{"formula": "zinc-blende InAs", "sg": "F-43m", "case": "Si on As's site, charge -1, no free-carrier scattering, 1e20 defects/cm³", "xc": "HSE06 (partly with r2SCAN force constants) + T-matrix and Boltzmann transport", "remark": "the same calculation in r2SCAN missed its lab check on dopants that give free carriers; the defect's scattering is probably a little low", "⟨τph-def⁻¹⟩ at 0.5 THz (IFC perturbation only) [ns⁻¹]": 0.0040, "⟨τph-def⁻¹⟩ at 1 THz (IFC perturbation only) [ns⁻¹]": 0.17, "⟨τph-def⁻¹⟩ at 1.5 THz (IFC perturbation only) [ns⁻¹]": 8.0, "⟨τph-def⁻¹⟩ at 2 THz (IFC perturbation only) [ns⁻¹]": 6.4}
{"formula": "HfCl2(OH)3(H2O)⁻ (aq)", "case": "octahedrally coordinated, singlet spin state", "xc": "ωB97M-V/SMD//B3LYP-D4 with no outer waters", "lowest Hf–Cl bond order (Wiberg)": 0.58, "highest Wiberg bond index (WBI) between Hf and Cl": 0.59, "lowest Hf–OH WBI": 0.78, "largest Hf–O(hydroxo) Wiberg bond index": 0.83, "WBI(Hf–OH₂)": 0.30}
{"formula": "CuLuSb2", "sg": "P4/nmm", "case": "r2SCAN-optimized geometry", "xc": "HSE06 + Boltzmann transport with a constant mean free path", "remark": "not checked against measurements", "Δρ⊥/ρ0 (orbital, averaged over three axes, Bλ = 100 T·nm) [%]": 2.6, "Δρ⊥/ρ0 (orbital, averaged over three axes, Bλ = 1000 T·nm) [%]": 60, "orbital Δρ/ρ (B ∥ I, three-axis average, Bℓ = 100 T nm) [%]": 1.7, "orbital Δρ/ρ (B ∥ I, three-axis average, Bℓ = 1000 T nm) [%]": 30}
{"formula": "gaseous SeH(SiMe3)⁺", "case": "doublet, cation of: hydrido(trimethylsilyl)selenium", "xc": "ωB97X-D3(BJ)", "Se–H distance (center to ligand) [angstrom]": 1.474, "Se–Si separation [angstrom]": 2.442, "H-Se-Si bond angle [degrees]": 95}
{"formula": "adlayer of Cp on Ni/Si-terminated NiSi(010) (axes b < a < c)", "case": "surface cell area 1.73 nm²", "xc": "r2SCAN+rVV10//rev-vdW-DF2", "remark": "not checked against measurements; a forced packing, past saturation", "average formation energy per adsorbate at a coverage of 5.2 nm⁻², relative to gas-phase CH4 and H2 [eV]": 6.40}
{"formula": "gas-phase reaction Co(iPr-amd)3 + H2O → Co(OH)(iPr-amd)2 + HiPr-amd", "case": "iPr-amd: N,N'-diisopropylacetamidinato", "xc": "ωB97M-V//PBE0-D3(BJ)", "remark": "not checked against measurements; spin-contaminated; the products need a change of spin; the barrier from the reactants' complex may be much higher", "one-step activation enthalpy at 298 K relative to the separated reactants [kJ mol⁻¹]": 82.7, "one-step free-energy barrier at T = 298 K and p = 1 bar, measured from the isolated reactants [kJ mol⁻¹]": 129, "one-step free-energy barrier at T = 500 K and p = 1 bar, measured from the isolated reactants [kJ mol⁻¹]": 161, "one-step free-energy barrier at T = 700 K and p = 1 bar, measured from the isolated reactants [kJ mol⁻¹]": 193}
{"formula": "ScHCl", "sg": "R-3m", "case": "r2SCAN structure", "xc": "HSE", "remark": "without dispersion, so weakly bound layers or chains may lie too far apart", "areal ballistic conductance for transport normal to the (0001) plane [×10¹⁵ S/m²]": 0.00778, "areal ballistic conductance for transport normal to the (10-10) plane [×10¹⁵ S/m²]": 0.101, "areal ballistic conductance for transport normal to the (11-20) plane [×10¹⁵ S/m²]": 0.101, "areal ballistic conductance for transport normal to the (10-11) plane [×10¹⁵ S/m²]": 0.101}
{"formula": "Si(100)-(2×1), with one H on each dimer atom", "case": "reaction Si-H* + GaMe3 → Si-GaMe2* + CH4 (ligand exchange on a hydrogen-ended surface), 1.18 nm² cell", "xc": "r2SCAN+rVV10", "remark": "not checked against measurements", "activation energy from the adsorbed state [eV]": 1.04, "apparent barrier referenced to separated reactants [eV]": 0.60, "activation energy of the reverse reaction starting from the adsorbed products [eV]": 1.69, "energetic span δE, max(Ej − Ei) with state j after state i, desorption included [eV]": 1.04}
{"formula": "the gas-phase ion-pair formation e⁻ + AsOCl → AsO⁺ + Cl⁻ + e⁻", "xc": "ωB97M-V//ωB97X-D3(BJ)", "remark": "not checked against measurements", "0 K thermochemical threshold energy [eV]": 8.18}
{"formula": "N DB (two Si backbonds) + F near the Si3N4/Si(001) interface", "case": "distance from interface 2 into the amorphous Si3N4: 0.6 Å", "xc": "HSE", "remark": "one site in one model", "net spin moment of the cell at charge 0 [Bohr magnetons]": 0.00, "d_min of the F atom (bond to N, q = 0) [angstrom]": 1.426, "IAO-based partial atomic charge on F at total charge 0 [e]": -0.23}
{"formula": "F-substituted β-Si3N4(0001) (6.0 F/nm² and 6.0 NH/nm² before substitution, 1.3 N/nm² removed, 3 F added per N removed)", "case": "1.50 nm² surface cell", "xc": "r2SCAN+rVV10", "remark": "a rebuilt layer, which a real surface needn't reach", "Q_Bader (mean) of added F bound to 1 Si [e]": -0.87, "average F–Si bond length of added F bonded to 1 Si [angstrom]": 1.583}
{"formula": "bare a-InGaZnO4 surface", "case": "O atom (in ClMoO2; bonded to Mo, and to Ga of the surface) of reacted MoO2Cl2 (split into ClMoO2 (on Ga and O) and Cl (on Zn)), coverage 0.86 × 10¹⁴ cm⁻²", "xc": "HSE06 ΔSCF on r2SCAN+rVV10 geometries", "remark": "its lab check passed, but had no case like this; one small patch, and a learned potential made the glass; other products may be lower", "binding energy Eb of the oxygen 1s level with respect to the vacuum level of the surface without adsorbates (calibrated to one measured line) [eV]": 538.19, "oxygen 1s core-electron binding energy shift (ΔCEBE) from the same level in the substrate [eV]": 2.14}
{"formula": "gas-phase reaction V(iBu)4 → VH(iBu)3 + Me2C=CH2", "xc": "PBE0-D3(BJ)", "remark": "not checked against measurements", "enthalpy of reaction at 298 K [kJ mol⁻¹]": 115.8, "reaction entropy at 298 K and 1 bar [J/(mol K)]": 172}
{"formula": "pristine Ru(0001)", "case": "reaction Hf(NMe2)4 → C8H23HfN4* + H* (by C-H scission; Hf(NMe2)4 = tetrakis(dimethylamido)hafnium) at a full inhibitor layer of methanethiol (bound by MeSH → CH3S* + ½ H2; 6.3 per nm²), at a gas pressure of 10 Pa, in a 1.57 nm² simulation cell", "xc": "transition-state theory on r2SCAN+rVV10", "remark": "not checked against measurements; assumes that the H is carried off; with estimated vibrations", "base-10 logarithm of the per-site net rate in s⁻¹ at 150 °C, assuming no competing reactions": -16.6, "base-10 logarithm of the per-site net rate in s⁻¹ at 250 °C, assuming no competing reactions": -14.7, "base-10 logarithm of the per-site net rate in s⁻¹ at 350 °C, assuming no competing reactions": -13.4}
{"formula": "Al3N4Y", "sg": "Cm", "case": "Hf incorporated on the Y sublattice, atomically ordered alloy", "xc": "DD-RSH-CAM", "remark": "a further charge may be stable; this method missed its lab check", "maximum stable charge state [e]": 1, "lowest thermodynamically stable charge state [e]": 0.00}
{"formula": "intermediate in the aqueous cleavage of the Si-Si bond of Si(SiH3)2F-SiH3 (a cluster model of silicon) by HF2⁻", "case": "3 further explicit waters, etchant at 1 mol/L, associative path; at this point: adduct", "xc": "B3LYP-D4/C-PCM", "interatomic distance r(Si-Si) for the bond to the departing group [angstrom]": 2.344}
{"formula": "amorphous SiOCN network in which 11% of the atoms are hydrogen (simulation cell Si40O40N18C10H14)", "case": "reaction Si-O + H2 → Si-H + H-O of one molecule with one Si-O bond, attack at the Si of one SiO3N1 unit, 1.62 Å bond taken as typical, leaving O shared by 2 Si with a bridging angle of 120°", "xc": "rev-vdW-DF2 on r2SCAN+rVV10 geometries", "remark": "the same calculation in r2SCAN+rVV10 missed its lab check on reaction energies; the glass is a bond-switching model; the attacked bond doesn't fully break", "overall reaction energy from the free gas molecule and guest-free glass to the product (negative if downhill) [eV]": 1.69}
{"formula": "gas-phase dissociative electron attachment e⁻ + AcOnBu → CH3CH2CH2CH2OCO⁻ + CH3", "case": "parent molecule: butyl acetate", "xc": "ωB97M-V//ωB97X-D3(BJ)", "remark": "not checked against measurements", "0 K thermochemical threshold energy [eV]": 2.62}
{"formula": "reaction Ir(Me-amd)* + H* → Ir* + HMe-amd* on Ir(111)", "case": "HMe-amd: N,N'-dimethylacetamidine, Me-amd: N,N'-dimethylacetamidinate", "xc": "rev-vdW-DF2", "remark": "this method missed its lab check; the saddle is only one stage's, and another may be higher; DFT didn't follow the whole path", "ΔE‡ from the separately adsorbed reactants [eV]": 1.22}
{"formula": "bare TiN(100)", "case": "reaction SiH2I2 → SiH2I* + I*, 1.16 nm² cell, gas at 10 Pa", "xc": "transition-state theory on optB88-vdW//r2SCAN+rVV10", "remark": "r2SCAN+rVV10 missed its lab check on sticking probabilities; no saddle was found; the product can fall back, so it assumes a further step that takes 1 s", "base-10 logarithm of the per-site net rate in s⁻¹ at 150 °C, assuming no competing reactions": -1.5, "base-10 logarithm of the per-site net rate in s⁻¹ at 250 °C, assuming no competing reactions": -1.3, "base-10 logarithm of the per-site net rate in s⁻¹ at 350 °C, assuming no competing reactions": -1.2, "base-10 logarithm of the per-site net rate in s⁻¹ at 450 °C, assuming no competing reactions": -1.1}
{"formula": "SiO2/Si3N4 stack", "case": "Si atom (bonded to 4 N at 1.73 to 1.74 Å; 2.6 Å into the amorphous Si3N4 from the interface) in a stack", "xc": "HSE06 ΔSCF", "remark": "atoms' shifts narrowly missed their lab check; one small model of the interface; the frozen core made Si's shifts 12% too large in test molecules", "Si 2p XPS peak shift towards higher binding energy from the average position inside the amorphous Si3N4 [eV]": 0.15}
{"formula": "Mo", "sg": "Im-3m", "case": "substitutional Al-Al pair on Mo sites, 108-site supercell, pair separation 3.15 Å, lattice-site separation 3.15 Å, 4 common host neighbors", "xc": "RPBE on rescaled r2SCAN geometries", "remark": "the same calculation in r2SCAN missed its lab check on indium's pairs in Cu and Ag", "E_bind (> 0 attractive, < 0 repulsive) [eV]": -0.204}
{"formula": "amorphous In-Zn oxide (In:Zn = 1:1)", "case": "O atom (bonded to 3 In and 1 Zn at 2.06 to 2.30 Å), defect-free, quenched sample 3", "xc": "LAK on r2SCAN geometries", "remark": "such values missed their lab check; a learned potential made the glass", "¹⁷O quadrupole coupling constant (C_Q) [MHz]": -2.68}
{"formula": "gaseous Zr(CH2tBu)Cl3", "case": "name: trichloro(neopentyl)zirconium", "xc": "ωB97M-V without VV10//ωB97X-D3(BJ)", "remark": "not checked against measurements", "orientationally averaged static electronic polarizability [Å^3]": 21.7}